r2SCAN meta-GGA run on interfacial As-vacancy–2F complex at the Al2O3/GaAs(001) interface with Ga termination, 1.7 Å into the GaAs from interface 1, its upper cation-terminated (001) face against Al2O3 (remark: one site in one model; the defect moves or rebonds away from this site; includes a wider rearrangement of the stack; not checked against measurements) finished: total energy gain from adding 2 free F atoms, charge state 0 throughout = 10.05 eV
HISS run on a regular Sn-Al bond with added 2 F near the interface of amorphous Al2O3 on SnO(001), 0.7 Å into the SnO from interface 1 (remark: one site in one model; not checked against measurements) finished: total energy gain from adding 2 free F atoms, charge state 0 throughout = 8.59 eV, energy gained on binding 2 isolated fluorine atoms, Fermi level at the VBM of SnO = 8.59 eV, E_bind (positive = bound) referenced to 2 F atoms in vacuum, EF = (E_VBM + E_CBM)/2 of SnO = 8.59 eV, binding energy of 2 F atoms with respect to free atoms, positive for bound, Fermi level at the SnO conduction-band edge = 8.59 eV